Formula	Symmetry	Case	expt.	Theory	Remark	Result
Cd₂Hg₂S₂TeSe	Pm, No. 6	(2+2) SL	-	PBE	-	formation energy per atom -0.36 eV per atom
InGaNAs	P3m1	-	-	WC	-	V/N 19.3 Å³/atom
MoSTe	-	sheet, two layers, turned 180°, S over a hollow	-	optB88-vdW	-	theoretical band-gap energy 0.00 eV
niobium disulfide	-	two-dimensional (2D) nanosheet	-	r²SCAN	-	workfunction 5.44 eV
ordered Sn₀.₅Si₀.₅O₂	F4̄3m, No. 216	-	-	PBEsol	-	theoretical density 2.603 g/cm³; mean distance to the closest neighbouring atom 1.664 Å; a 8.132 Å; average distance between Sn and its 4 nearest neighbours 1.906 Å
Al₂Ga₂PAs₂Sb	Amm2, No. 38	(1+1) SL	-	PBE	doubtful: the gap is so narrow that the bands may be inverted	electron band mass 0.07 m_e
RuCoZnSi	F4̄3m, No. 216	-	-	SevenNet-l3i5 (machine-learned potential)	-	G_VRH 31.89 GPa; VRH Young's modulus 91.10 GPa; C11 262.6 GPa; C12 185.6 GPa; C44 28.11 GPa; highest phonon frequency at q = 0 for the cell used in the calculation 249.5 1/cm
TiVGe₂Si₂	F222, No. 22	(1+1) SL	-	PBE	-	mean density of states in a window of roughly ±0.4 eV centred on E_F 0.408 states/eV per atom
TiReS2Se2	P3m1	-	-	rev-vdW-DF2	-	magnetic moment 0.04 μ_B/atom
AgAuYTlO4	P3m1	1 + 1 superlattice	-	AM05	doubtful	mean density of states in a window of roughly ±0.4 eV centred on E_F 0.102 states/eV per atom
cadmium bromide	-	two-dimensional (2D) nanosheet, parallel-stacked bilayer with Br directly above non-interfacial Br	-	HSE06	-	electron affinity χ 3.78 eV
lead chloride	Fm3̄m, No. 225	-	PbCl2 (orthorhombic, Pnma): band gap = 4.86 eV (5 K, from n=1 and n=2 excitons, assumed hydrogenic, exciton series)	revPBE	-	theoretical band-gap energy 3.50 eV